Calculated properties

Within rev-vdW-DF2, MoF4 on O-precovered Mo(110) (8.0 O/nm²) (in-plane cell area 1.12 nm²) (remark: the layer rearranges into a higher form than its reference, and a lower one may exist) is found to have a shortest Mo(adsorbate)–Mo(surface) bond length of 2.58 Å, a shortest F-Mo distance (adsorbate F, surface Mo) of 2.17 Å and a longest Mo–F bond in the adsorbed species of 2.01 Å. Within rev-vdW-DF2, adsorbed MoO2(NH3)Br2 on β-phase Mo2N(001) with a mixed Mo–N termination is found to have a shortest Mo(adsorbate)–Mo(surface) bond length of 2.72 Å, a shortest Br-Mo distance (adsorbate Br, surface Mo) of 2.62 Å, a shortest O-Mo distance (adsorbate O, surface Mo) of 1.97 Å, a r(Mo–Br) within the adsorbate of 2.71 Å, a r(Mo–N) within the adsorbate of 2.29 Å and a r(N–H) within the adsorbate of 1.02 Å.